Simulation summary

1. molybdenum phosphide (MoP) [#187], free-standing 1.11 nm thick (0001) film, 7-atomic-layer slab with two P-terminated surfaces: r2SCAN meta-GGA (remark: this method missed its lab check on elements' work functions) workfunction ϕ 5.61 eV
2. hydrogen interstitial (H_i) in amorphous InGaZnO$_4$, q = -1, O–H group with O–Ga = 1.89 Å, O–Zn = 2.14, 2.43 Å, H···O = 1.9 Å to the next O: r2SCAN meta-GGA (remark: a learned potential made the glass; this method's wavenumbers just missed their lab check) harmonic ν(O-H) 3435 cm^-1, interatomic distance of the O–H bond 0.980 Å, Bader charge of H 0.58 e
3. In-Ga-Zn oxide (amorphous, 1:3:6 metal atomic ratio), Zn atom (bonded to 4 O at 1.88 to 1.99 Å), undefected host, quenched structure no. 1: r2SCAN with semicore states (remark: such values missed their lab check; a learned potential made the glass) ⁶⁷Zn quadrupolar coupling constant C_Q -17.6 MHz
4. a-Al$_2$O$_3$ slab with 7.2 surface OH per nm², MoO2Cl2 adsorbed on a full inhibitor layer of hexanethiol (bound by HexSH + OH* → C6H13S* + H2O; 4.5 per nm²), in-plane cell area 1.11 nm²: rev-vdW-DF2//r2SCAN+rVV10 (remark: not checked against measurements; includes a rearrangement of the surface; one patch of a glass that a learned potential made; the slab has a lower form) molecular adsorption energy, E(surface + molecule) − E(surface) − E(molecule) -0.31 eV
5. La/Ta co-doped tetragonal Hf$_{0.5}$Zr$_{0.5}$O$_2$ (P42/nmc) with 6.25% La and 6.25% Ta on the cation sites, in-plane lattice fixed to the polar phase's (001) plane at -2% biaxial strain, most stable orientation of this phase, one Hf$_{14}$Zr$_{14}$La$_2$Ta$_2$O$_{64}$ special quasirandom structure: HSE06 on r2SCAN+rVV10 geometries (remark: not checked against measurements) computed bandgap (counting any defect levels) 5.45 eV
6. gaseous Ni(CO)3(NCMe), name: (acetonitrile)tricarbonylnickel: ωB97M-V//ωB97X-D3(BJ) (remark: not checked against measurements; far from the other functionals; the double hybrid and the other functionals disagree) adiabatic ionisation potential (AIP) 6.47 eV
7. SiO$_2$/Si(001) interface (model 2), Si dangling bond (backed by three Si, a centre of the Pb family) near the interface, 1.2 Å into the Si from interface 2, total charge 0, reaction: Si-H + H′2 → Si-H′ + HH′: r2SCAN + transition-state theory with a kT/h prefactor (remark: one path at one site in one model; the reactants have a lower arrangement; the same calculation in HSE06 missed its lab check) base-10 logarithm of the zero-point-corrected forward rate in s⁻¹ at 125 °C -16.2, base-10 logarithm of the zero-point-corrected forward rate in s⁻¹ at 400 °C -4.1
8. (101) face of alpha-cristobalite SiO$_2$ carrying 4.9 hydroxyls per square nanometre as single silanols, surface O atom (bonded to H and Si, and to Hf of the adsorbate; donating an H bond to O; level with the adsorbate-free surface's top heavy atom) beside the adsorbed product of the step O-H* + HfCl4 → O-HfCl3* + HCl, at a coverage of 0.61/nm²: PBEsol ΔSCF on r2SCAN+rVV10 geometries (remark: its lab check passed, but had no case like this; the product may have lower forms) O 1s binding energy (referenced to the vacuum level of the adsorbate-free surface, calibrated to one measured line) 539.21 eV, O 1s chemical shift referenced to the substrate's own O 1s line 1.27 eV